First-principles data

We ran rev-vdW-DF2 on Sc-substituted C54-TiSi2(111) (Si-terminated, one Si → Sc, site depth 3.1 Å) (axes a < b < c) (remark: the clean surface is partly reconstructed) and found that its Sc height above the topmost atoms of the clean surface is -3.07 Å, its Sc off-centering distance is 0.06 Å, its Sc–Si nearest-neighbour distance is 2.68 Å, its Sc–Ti nearest-neighbour distance is 2.73 Å, its net Bader charge of Sc is 1.19 e and its Δr_max (host atoms) is 0.29 Å.